NaTl3 (P2/m) by r²SCAN → density 9.15 g/cm^3, signed distance to the hull of all other phases (positive above) 17 meV per atom, atomisation energy per atom 1.91 eV atom⁻¹, N(EF) 0.36 per eV per atom
MgAs2O4 (P4_2/mbc) by r²SCAN → density 4.04 g/cm^3, signed distance to the hull of all other phases (positive above) -29 meV per atom, atomisation energy per atom 4.51 eV atom⁻¹
LiOs2Be7Si2 (P3m1) by r²SCAN → density 7.38 g/cm^3, signed distance to the hull of all other phases (positive above) 36 meV per atom, atomisation energy per atom 4.80 eV atom⁻¹, N(EF) 0.33 per eV per atom
CuReO4 (P3121) by r²SCAN → density 5.18 g/cm^3, signed distance to the hull of all other phases (positive above) 23 meV per atom, atomisation energy per atom 5.21 eV atom⁻¹; vs observed: CuReO4 (phase not stated): density 5.7 g/cm³
Li3(N3)Cl2 (C2/m) by r²SCAN → density 1.91 g/cm^3, signed distance to the hull of all other phases (positive above) 33 meV per atom
Hf3ZrCN3 (Pm-3m) by r²SCAN → density 11.85 g/cm^3, signed distance to the hull of all other phases (positive above) 20 meV per atom, atomisation energy per atom 7.59 eV atom⁻¹, N(EF) 0.27 per eV per atom
Th2Be2I (P6_3/mmc) by r²SCAN → density 8.47 g/cm^3, signed distance to the hull of all other phases (positive above) 36 meV per atom, atomisation energy per atom 4.56 eV atom⁻¹, N(EF) 0.30 per eV per atom
AlPBr4Cl4 (P-4m2) by r²SCAN → density 2.72 g/cm^3, signed distance to the hull of all other phases (positive above) 20 meV per atom, atomisation energy per atom 2.71 eV atom⁻¹
NbMoN (P4/nmm) by optB86b-vdW → density 9.08 g/cm^3, signed distance to the hull of all other phases (positive above) -11 meV per atom, N(EF) 0.28 per eV per atom
LiGe2O3(OH)3 (Cm) by r2SCAN+rVV10 → density 4.22 g/cm^3, signed distance to the hull of all other phases (positive above) 0 meV per atom, atomisation energy per atom 4.48 eV atom⁻¹
K2LaNb2O7 (I4/mmm) by r²SCAN → density 4.92 g/cm^3, signed distance to the hull of all other phases (positive above) 0 meV per atom, atomisation energy per atom 6.13 eV atom⁻¹, N(EF) 0.10 per eV per atom
YBiTe (P4/nmm) by r2SCAN+rVV10 → density 7.97 g/cm^3, signed distance to the hull of all other phases (positive above) -13 meV per atom, atomisation energy per atom 4.33 eV atom⁻¹, N(EF) 0.12 per eV per atom
Cs3PtAu2 (P6_3/mmc) by GGA-PBEsol → density 7.47 g/cm^3, N(EF) 0.30 per eV per atom
Na3AlAs2 (Ibam) by r2SCAN+rVV10 → density 2.88 g/cm^3, signed distance to the hull of all other phases (positive above) -40 meV per atom, atomisation energy per atom 2.86 eV atom⁻¹; vs observed: density 2.8 g/cm³ (orthorhombic, calculated from lattice parameters, X-ray)
BaGeH (Cmcm) by r²SCAN → density 4.79 g/cm^3, signed distance to the hull of all other phases (positive above) 57 meV per atom, atomisation energy per atom 3.33 eV atom⁻¹, N(EF) 0.27 per eV per atom
KSnSb (P63mc) by r2SCAN+rVV10 → density 4.26 g/cm^3, signed distance to the hull of all other phases (positive above) 28 meV per atom, atomisation energy per atom 2.80 eV atom⁻¹
SrHgSn (P6_3mc) by r2SCAN+rVV10 → density 7.90 g/cm^3, signed distance to the hull of all other phases (positive above) -39 meV per atom, atomisation energy per atom 2.72 eV atom⁻¹, N(EF) 0.08 per eV per atom
Lu2TaAlC2 (P6_3/mmc) by r²SCAN → density 10.06 g/cm^3, signed distance to the hull of all other phases (positive above) 60 meV per atom, atomisation energy per atom 6.52 eV atom⁻¹, N(EF) 0.36 per eV per atom
BeHI (P212121) by r2SCAN+rVV10 → density 4.00 g/cm^3, signed distance to the hull of all other phases (positive above) 30 meV per atom, atomisation energy per atom 2.91 eV atom⁻¹
Nb4NiP (P4/mcc) by r²SCAN → density 8.18 g/cm^3, signed distance to the hull of all other phases (positive above) 60 meV per atom, atomisation energy per atom 6.13 eV atom⁻¹, N(EF) 0.73 per eV per atom
LaCuGeH (P-3m1) by r²SCAN → density 6.78 g/cm^3, signed distance to the hull of all other phases (positive above) 34 meV per atom, atomisation energy per atom 4.15 eV atom⁻¹, N(EF) 0.47 per eV per atom
anosovite-type tantalum(V) nitride by r²SCAN → density 9.95 g/cm^3, atomisation energy per atom 7.25 eV atom⁻¹; vs observed: density 9.85 g/cm³
LiN (Immm) by r2SCAN+rVV10 → density 1.96 g/cm^3, signed distance to the hull of all other phases (positive above) 47 meV per atom, atomisation energy per atom 3.59 eV atom⁻¹, N(EF) 0.28 per eV per atom
Li2ReRuP2 (P-4m2) by r²SCAN → density 6.49 g/cm^3, atomisation energy per atom 4.53 eV atom⁻¹, N(EF) 0.519 per eV per atom
Li5NiCuSi2 (P3m1) by GGA-PBEsol → density 3.12 g/cm^3, N(EF) 0.42 per eV per atom
AgNO3·H2O (P1) by r2SCAN+D4 → density 3.54 g/cm^3, signed distance to the hull of all other phases (positive above) 19 meV per atom
TlPbBi (P-6m2) by r²SCAN → density 10.97 g/cm^3, atomisation energy per atom 2.32 eV atom⁻¹, N(EF) 0.49 per eV per atom
famatinite-type InGa3P4 (I-42m) by r²SCAN → density 4.32 g/cm^3, signed distance to the hull of all other phases (positive above) 15 meV per atom, atomisation energy per atom 3.53 eV atom⁻¹
K3Nb3O6(BO3)2 (P31m) by r2SCAN+rVV10 → density 3.85 g/cm^3, signed distance to the hull of all other phases (positive above) 4 meV per atom, atomisation energy per atom 6.28 eV atom⁻¹
CaLa2GeCl4 (R-3m) by r2SCAN+rVV10 → density 4.06 g/cm^3, signed distance to the hull of all other phases (positive above) 19 meV per atom, atomisation energy per atom 4.79 eV atom⁻¹
K2Cu2ZrS4 (C2/m) by r2SCAN+rVV10 → density 3.85 g/cm^3, signed distance to the hull of all other phases (positive above) -18 meV per atom, atomisation energy per atom 4.46 eV atom⁻¹
SrOBr2 (R3m) by r²SCAN → density 3.81 g/cm^3, signed distance to the hull of all other phases (positive above) 98 meV per atom, atomisation energy per atom 3.55 eV atom⁻¹